Simulation summary

According to r2SCAN meta-GGA, HfTi2Ni4Sb4 (I-42m) has a conduction-band density-of-states effective mass of 2.8 mₑ, an effective density of states in the conduction band at room temperature of 1.2e+20 per cm³, a CB1–CB2 separation of 0.00 eV, a mh of 1.1 mₑ, a mdh* of 4.3 mₑ and a NV (300 K) of 2.2e+20 per cm³.

At the r2SCAN meta-GGA level, tetragonal La1 P2 Pd1 Rh1 (P4/nmm) shows an elastic tensor component C11 of 234 GPa, an elastic tensor component C12 of 95.3 GPa, an elastic tensor component C13 of 106 GPa, an elastic tensor component C33 of 238 GPa, an elastic tensor component C44 of 76.7 GPa and an elastic tensor component C66 of 50.4 GPa.

According to r²SCAN+rVV10, Sr2PtAs3 (Fmmm) has a minimum Pt–As interatomic distance of 2.40 angstrom, a nearest-neighbour As–As distance of 2.43 angstrom and a minimum Sr–As interatomic distance of 3.08 angstrom.

According to r2SCAN meta-GGA, tetragonal La1 O1 P1 Ru1 (P4/nmm) has a wavelength of the dip in reflectivity of 500 nm and a R at the reflectance dip of 36 %.

According to r2SCAN meta-GGA, rhombohedral Al2 Zn17 (R-3m) has a calculated Eg of 0.0 eV.

According to r2SCAN meta-GGA, tetragonal La1 Rh2 Si2 (P4/nmm) has an elastic tensor component C11 of 221 GPa, an elastic tensor component C12 of 119 GPa, an elastic tensor component C13 of 117 GPa, an elastic tensor component C33 of 210 GPa, an elastic tensor component C44 of 69.0 GPa and an elastic tensor component C66 of 50.3 GPa.

According to r2SCAN meta-GGA, orthorhombic Fe2 In4 Sc5 (Pbam) has an enthalpy of formation of -0.4 eV/atom.

At the r2SCAN meta-GGA level, tetragonal Cu1 Ni1 Zr1 (I4mm) shows a zirconium 4d occupation number per atom of 3.3, an occupied Zr 4d band center relative to the Fermi level of -2.64 eV, a nickel 3d occupation number per atom of 8.9, an occupied Ni 3d band center relative to the Fermi level of -1.94 eV, a copper 3d occupation number per atom of 9.6 and an occupied Cu 3d band center relative to the Fermi level of -3.54 eV.